First-principles data

At the transition-state theory on r²SCAN+rVV10 level, the reaction BuCCH → C6H10(HO)* (in which the surface's Si-O bond parts, with what it took from the surface in brackets; BuCCH = 1-hexyne) on amorphous SiO2 with 4.1 OH/nm² (1.45 nm² supercell, gas pressure 10 Pa) (remark: this method missed its lab check on sticking probabilities; one patch of a glass that a learned potential made; the slab has a lower form; with estimated vibrations) shows a log10 of the prefactor of the reaction from the adsorbed state in s⁻¹ at 250 °C of 11.5 and a log10 k_fwd (k_fwd in s⁻¹, adsorbed reactant) at 250 °C of -10.3. According to transition-state theory on r²SCAN+rVV10, the reaction Hf(NMe2)4 → Hf(NMe2)3* + NMe2* (Hf(NMe2)4 = tetrakis(dimethylamido)hafnium) at a full inhibitor layer of isopropanol (bound by iPrOH → C3H7O* + ½ H2; 4.0 per nm²) on bare W(110) (1.48 nm² cell, gas at 10 Pa) (remark: not checked against measurements; from a constrained structure, not a true saddle; with estimated vibrations) has a log10 of the prefactor of the reaction from the adsorbed state in s⁻¹ at 250 °C of 8.2 and a log10 k_fwd (k_fwd in s⁻¹, adsorbed reactant) at 250 °C of -13.9. At the transition-state theory on r²SCAN+rVV10 level, the reaction N-H* + SiH(NMe2)3 → N-Si(NMe2)3* + H2 (SiH(NMe2)3 = tris(dimethylamino)silane) on amorphous Si3N4 with 4.3 NH2 and 4.3 NH per nm² (1.16 nm² cell, gas at 10 Pa) (remark: this method missed its lab check on sticking probabilities; its edge-sharing tetrahedra may be unusually reactive; one patch of a glass that a learned potential made; the adsorbed and transition states count from slightly different forms of the surface; the slab has a lower form; with estimated vibrations) shows a log10 of the prefactor of the reaction from the adsorbed state in s⁻¹ at 250 °C of 11.5 and a log10 k_fwd (k_fwd in s⁻¹, adsorbed reactant) at 250 °C of -4.8. According to transition-state theory on r²SCAN+rVV10, the reaction O-H* + MoCl5 → O-MoCl4* + HCl at a full inhibitor layer of (dimethylamino)trimethylsilane (bound by SiMe3(NMe2) + H* → SiC3H9* + C2H7N; 2.7 per nm²) on amorphous WO3 with 4.1 OH per nm² (a model of tungsten's native oxide) (1.46 nm² cell, gas at 10 Pa) (remark: not checked against measurements; from a constrained structure, not a true saddle; may be too low, as electrons probably enter the slab's coarsely sampled conduction band; one patch of a glass that a learned potential made; the true top may be higher; with estimated vibrations) has a log10 of the prefactor of the reaction from the adsorbed state in s⁻¹ at 400 °C of 12.5 and a log10 k_fwd (k_fwd in s⁻¹, adsorbed reactant) at 400 °C of -5.8. At the transition-state theory on r²SCAN+rVV10 level, the reaction [C2H6N]* + Ru(PhEt)(Et-chd) → [C2H6N]Ru(PhEt)* + Et-chd (Ru(PhEt)(Et-chd) = (1-ethyl-1,4-cyclohexadiene)(ethylbenzene)ruthenium) at a full inhibitor layer of bis(dimethylamino)dimethylsilane (bound by SiMe2(NMe2)2 → SiC4H12N* + C2H6N*; 1.1 per nm²), less one molecule per cell, on bare TiN(100) surface (1.78 nm² supercell, gas pressure 10 Pa) (remark: not checked against measurements; from a constrained structure, not a true saddle; its electronic state is in doubt; with estimated vibrations) shows a log10 of the prefactor of the reaction from the adsorbed state in s⁻¹ at 250 °C of 13.1 and a log10 k_fwd (k_fwd in s⁻¹, adsorbed reactant) at 250 °C of -23.4. According to transition-state theory on r²SCAN+rVV10, the reaction BuPO3H2 → O2P(OH)Bu* + H* (by O-H scission; BuPO3H2 = butylphosphonic acid) on amorphous Al2O3 with 7.2 OH/nm² (1.11 nm² supercell, gas pressure 10 Pa) (remark: this method missed its lab check on sticking probabilities; one patch of a glass that a learned potential made; other bonds change too; the slab has a lower form; with estimated vibrations) has a log10 of the prefactor of the reaction from the adsorbed state in s⁻¹ at 250 °C of 15.2 and a log10 k_fwd (k_fwd in s⁻¹, adsorbed reactant) at 250 °C of 7.1. At the transition-state theory on r²SCAN+rVV10 level, the reaction [C2H3O2]* + Ru(dmbd)(CO)3 → [C2H3O2]Ru(dmbd)(CO)2* + CO (Ru(dmbd)(CO)3 = tricarbonyl(2,3-dimethylbutadiene)ruthenium) at a full inhibitor layer of acetic acid (bound by AcOH → C2H3O2* + ½ H2; 7.6 per nm²), less one molecule per cell, on bare Ru(0001) (1.57 nm² cell, gas at 10 Pa) (remark: not checked against measurements; from a constrained structure, not a true saddle; the true top may be higher; with estimated vibrations) shows a log10 of the prefactor of the reaction from the adsorbed state in s⁻¹ at 250 °C of 11.7 and a log10 k_fwd (k_fwd in s⁻¹, adsorbed reactant) at 250 °C of -13.2. According to transition-state theory on r²SCAN+rVV10, the reaction Hf(NMe2)4 → Hf(NMe2)3* + NMe2* (Hf(NMe2)4 = tetrakis(dimethylamido)hafnium) at a full inhibitor layer of pyridine (bound by pyridine → C5H4N* + ½ H2; 4.7 per nm²) on clean Cu(111) surface (1.48 nm² supercell, gas pressure 10 Pa) (remark: not checked against measurements; from a constrained structure, not a true saddle; the inhibitors move aside, over an unknown barrier; with estimated vibrations) has a log10 of the prefactor of the reaction from the adsorbed state in s⁻¹ at 250 °C of 9.9 and a log10 k_fwd (k_fwd in s⁻¹, adsorbed reactant) at 250 °C of -31.4.